Formula; Symmetry; Theory; Remark; Result
MnZr3N; Cmcm; r2SCAN; metallic, and in good metals electrons carry most of the heat; "B/G ratio 1.57; vl 5.80 km/s; transverse wave speed cT 3.41 km/s; average sound velocity 3.77 km/s; Debye characteristic temperature 435 K; minimum lattice thermal conductivity 1.0 W m-1 K-1"
Y2IrSn; P4/mmm; r2SCAN; -; "Im ε_inter at ħω = 0.5 eV 21; Im ε_inter at ħω = 0.75 eV 22; Im ε_inter at ħω = 1 eV 28; Im ε_inter at ħω = 1.25 eV 32; Im ε_inter at ħω = 1.5 eV 30; Im ε_inter at ħω = 2 eV 17"
EuSbO4; P21/c; r2SCAN; -; "pressure derivative of the band gap 8.3 meV/GPa; theoretical band-gap deformation potential dE_g/d ln V -1.24 eV; theoretical dE_g^dir/d ln V -1.18 eV; d ln M/d ln V 0.14; bulk modulus (K) 150 GPa"
TaCr3Ag2S8; P2/m; r2SCAN; -; "principal component of the electric field gradient at the silver site -2.99 ×10²¹ V/m²; electric field gradient asymmetry η at the silver nucleus 0.62; principal component of the electric field gradient at the tantalum site 5.00 ×10²¹ V/m²; electric field gradient asymmetry η at the tantalum nucleus 0.44; absolute value of eQV_zz/h at the tantalum nucleus 383 MHz; highest NQR transition frequency for Ta 80.4 MHz"
C3H7MnNO6; Pna2_1; r²SCAN+U+rVV10; -; bulk modulus 30 GPa
Fe5TmP3; Pnma; r2SCAN; -; formation energy from the elements -0.63 eV/atom
Ta2Ba4O9; C2/c; r2SCAN; -; "principal component of the electric field gradient at the tantalum site 18.3 ×10²¹ V/m²; electric field gradient asymmetry η at the tantalum nucleus 0.88; absolute value of eQV_zz/h at the tantalum nucleus 1405 MHz; highest NQR transition frequency for Ta 276 MHz"
AgCaSF; P4/nmm; r2SCAN; -; splitting of the top two valence bands 0.00 eV
CoNi5; Cmmm; r2SCAN; -; "elastic modulus c11 298 GPa; elastic modulus c12 181 GPa; elastic modulus c13 172 GPa; elastic modulus c22 295 GPa; elastic modulus c23 187 GPa; elastic modulus c33 292 GPa"
In3NiCa3Si2; P-62m; r2SCAN; -; D(EF) 0.27 per eV per atom
GaPtLa2; P2_1/m; r2SCAN; -; "elastic modulus c11 79.9 GPa; elastic modulus c12 52.2 GPa; elastic modulus c13 50.5 GPa; elastic modulus c22 95.2 GPa; elastic modulus c23 68.9 GPa; elastic modulus c33 80.2 GPa"
C7H4CdN4O3; P2_1/c; r²SCAN+rVV10; -; "Cd 4d PDOS per atom integrated over occupied states 9.9; mean energy of the filled cadmium 4d states measured from the valence band edge -6.70 eV; C 2p PDOS per atom integrated over occupied states 2.3; mean energy of the filled carbon 2p states measured from the valence band edge -5.89 eV; O 2p PDOS per atom integrated over occupied states 4.8; mean energy of the filled oxygen 2p states measured from the valence band edge -3.43 eV"